DFT results

| Formula | System | Theory | Remark | Result |
|---|---|---|---|---|
| a Ga dangling bond (backed by three N) with added NH2 near the interface of Si3N4 on the polar faces of GaN | 0.6 Å into the GaN from interface 1, the Ga face, (0001), of GaN against Si3N4 | DFT (r2SCAN) | one site in one model; the site was built around H, so may be tight; a lower structure may be missing; its depth differs with its charge; not checked against measurements | binding energy with respect to a gas-phase NH₂ radical, positive when bound, with charge q = 0 before and after 2.75 eV; Eb(NH₂) relative to the isolated NH₂ radical, Eb > 0 if bound, EF = EV of GaN 0.88 eV; ΔEb (positive if bound) vs. free •NH₂, EF = (E_VBM + E_CBM)/2 of GaN 2.06 eV; NH₂ removal energy to a free NH₂ radical with EF at the GaN conduction-band minimum 2.75 eV |
| Si dangling bond (backed by two O and one Si) with added NH2 near the interface of SiO2 on Si0.75Ge0.25(110) strained to Si | 1.4 Å into the a-SiO₂ from interface 1 | hybrid DFT (HSE06) | one site in one model; the site was built around H, so may be tight; a lower structure may be missing; not checked against measurements | binding energy with respect to a gas-phase NH₂ radical, positive when bound, with charge q = 0 before and after 4.32 eV; Eb(NH₂) relative to the isolated NH₂ radical, Eb > 0 if bound, EF = EV of Si₀.₇₅Ge₀.₂₅ 3.98 eV; ΔEb (positive if bound) vs. free •NH₂, EF = (E_VBM + E_CBM)/2 of Si₀.₇₅Ge₀.₂₅ 4.32 eV; NH₂ removal energy to a free NH₂ radical with EF at the Si₀.₇₅Ge₀.₂₅ conduction-band minimum 4.32 eV |